Computed values

Crystal; Space group; Case; Theory; Calculated Kane energy at the minimum direct band gap [eV]
Al2Ge5O13; C2/c; gap: G0W0, wavelength: 589, thickness: 500; r²SCAN+rVV10; 1.81
SrPbTe₂; I4₁/amd; gap: HSE06, wavelength: 589, thickness: 500; r²SCAN+rVV10; 3.81